Simulation summary

formula & functional & remark & density of the dielectric [g cm⁻³] & relative permittivity of the insulating film at optical frequencies \\
\hline
film of amorphous Mg0.6Al0.4O1.2 on Si & r2SCAN & a learned potential made the glass; this method failed its lab check & 2.823 & 2.707 \\
film of amorphous Y2O3 on Ge & r2SCAN & a learned potential made the glass; this method failed its lab check & 4.997 & 3.810 \\
amorphous Zr1O1.22N0.52 on 4H-SiC & r2SCAN & a learned potential made the glass & 5.437 & 5.655 \\
amorphous Ho0.6Dy0.4O1.5 on GaN & r2SCAN & a learned potential made the glass & 8.390 & 3.821 \\
film of amorphous Lu2Zn2O5 on Si & r2SCAN & a learned potential made the glass; this method failed its lab check & 7.902 & 3.849 \\
film of amorphous Ga0.9Mg0.1O1.45 on Ge & r2SCAN & a learned potential made the glass; this method failed its lab check & 4.902 & 3.379 \\
film of amorphous Ta0.8La0.2O2.3 on Ge & r2SCAN & a learned potential made the glass; this method failed its lab check & 6.934 & 3.995 \\
film of amorphous Ga0.8Ta0.2O1.7 on GaN & r2SCAN & a learned potential made the glass & 5.512 & 3.398 \\